Bi2P6Sn3 (R3m, rhombohedral) | SevenNet-l3i5 (machine-learned potential) | ΔE_f: 0.07 eV per atom
Ga4AlSbAs4 (R3m) | DFT (PBEsol) | ΔE_f: -0.27 eV per atom
PtRhSnZn (Pmmm, orthorhombic) | DFT (r2SCAN) | ΔE_f: -0.46 eV per atom
AgCuSb (P4/nmm, tetragonal) | PET-OMat-S (machine-learned potential) | ΔE_f: 0.07 eV per atom